DFT results

With RPBE//r2SCAN+rVV10, we obtain for the reaction Co* + 2 HCl(g) + 2 PMe3(g) → Co vacancy holding 2 H + CoCl2(PMe3)2(g) at a top Co atom (originally bonded to 5 O) on unpassivated CoO(100) surface (simulation cell with a 1.42 nm² cross-section parallel to the surface) (remark: not checked against measurements; a structure isn't fully relaxed; another spin state is close in energy) an energy change of the overall reaction per etched atom of -2.79 eV.
With r2SCAN+rVV10, we obtain for the reaction La* + 3 Cl* + 2 Hacnac(g) → La vacancy + LaCl(acnac)2(g) + 2 HCl(g) (acnac = 4-iminopent-2-en-2-olate) at a top La atom (originally bonded to 8 Cl) on LaCl3(10-10) (1.96 nm² cell) (remark: this method missed its lab check on which materials etch) an energy change of the overall reaction per etched atom of 4.86 eV.
With r2SCAN+rVV10, we obtain for the reaction Sn* + 4 F* + 2 N2H4(g) → Sn vacancy + SnF4(N2H4)2(g) at a top Sn atom (originally bonded to 6 F) on SnF4(001) (1.65 nm² cell) (remark: not checked against measurements) an energy change of the overall reaction per etched atom of 1.70 eV.
Calculations on the reaction Ga* + 3 F* + 2 HNMe2(g) → GaF(NMe2)2(g) + 2 HF(g) at the added Ga atom (originally bonded to 6 F) on GaF3(01-12) carrying one additional GaF3 formula unit (simulation cell with a 2.01 nm² cross-section parallel to the surface) with ωB97M-V//r2SCAN+rVV10 (remark: r2SCAN+rVV10 missed its lab check on which materials etch) yield an energy change of the overall reaction per etched atom of 3.52 eV.
Calculations on the reaction Sr* + 2 F* + 2 HI(g) → Sr vacancy + SrI2(g) + 2 HF(g) at a top Sr atom (originally bonded to 7 F) on (111) SrF2 (simulation cell with a 1.29 nm² cross-section parallel to the surface) with rev-vdW-DF2//r2SCAN+rVV10 (remark: r2SCAN+rVV10 missed its lab check on which materials etch) yield an energy change of the overall reaction per etched atom of 5.74 eV.
Calculations on the reaction Cu* + 2 Cl* + 2 NH3(g) → Cu vacancy + Cu(NH2)2(g) + 2 HCl(g) at a top Cu atom (originally bonded to 4 Cl) on (001) CuCl2 (simulation cell with a 1.67 nm² cross-section parallel to the surface) with RPBE//r2SCAN+rVV10 (remark: r2SCAN+rVV10 missed its lab check on which materials etch; a lower magnetic state may exist; its electronic state is in doubt) yield an energy change of the overall reaction per etched atom of 2.67 eV.
With HSE06-D3(BJ)//r2SCAN+rVV10, we obtain for the reaction Sn* + 4 F* + 2 Zn(C2H5)2(g) → Sn vacancy + SnF2(C2H5)2(g) + 2 ZnF(C2H5)(g) at a top Sn atom (originally bonded to 5 O and 1 F) on fluorinated rutile SnO2(110) slab with 9.3 surface F per nm² (simulation cell with a 1.29 nm² cross-section parallel to the surface) (remark: r2SCAN+rVV10 missed its lab check on which materials etch; sensitive to the slab's thickness) an energy change of the overall reaction per etched atom of 4.12 eV.
Calculations on the etch reaction CrF3(s) + 3 CH4(g) → Cr(CH3)3(g) + 3 HF(g) of CrF3 bulk [R-3c] with rev-vdW-DF2//r2SCAN+rVV10 (remark: only r2SCAN+rVV10 has a lab check's verdict) yield an energy change of the overall reaction per etched atom of 7.64 eV.
With rev-vdW-DF2//r2SCAN+rVV10, we obtain for the reaction Mn* + 2 Cl* + dmpe(g) → Mn vacancy + MnCl2(dmpe)(g) (dmpe = 1,2-bis(dimethylphosphino)ethane) at a top Mn atom (originally bonded to 5 Cl) on (10-14) MnCl2 (simulation cell with a 1.58 nm² cross-section parallel to the surface) (remark: not checked against measurements) an energy change of the overall reaction per etched atom of 0.56 eV.
With rev-vdW-DF2//r2SCAN+rVV10, we obtain for the reaction Sc* + 3 F* + 2 iPrOH(g) → Sc vacancy + ScF(OiPr)2(g) + 2 HF(g) at a top Sc atom (originally bonded to 5 F) on 5-coordinated surface site of ScF3 (100) (simulation cell with a 1.62 nm² cross-section parallel to the surface) (remark: r2SCAN+rVV10 missed its lab check on which materials etch; includes a rearrangement of the surface; the vacancy's form may be peculiar to r2SCAN+rVV10) an energy change of the overall reaction per etched atom of 6.01 eV.
Calculations on the reaction Hf* + 4 F* + 4 SiI4(g) → Hf vacancy + HfI4(g) + 4 SiFI3(g) at a top Hf atom (originally bonded to 6 F) on a-HfOF2 (simulation cell with a 1.39 nm² cross-section parallel to the surface) with r2SCAN+rVV10 (remark: this method missed its lab check on which materials etch; one site of one small amorphous model) yield an energy change of the overall reaction per etched atom of 1.97 eV.
Calculations on the reaction Ca* + 2 F* + 2 H2(g) → Ca vacancy + CaH2(g) + 2 HF(g) at a top Ca atom (originally bonded to 7 F) on CaF2(111) (1.52 nm² cell) with RPBE//r2SCAN+rVV10 (remark: r2SCAN+rVV10 missed its lab check on which materials etch) yield an energy change of the overall reaction per etched atom of 9.21 eV.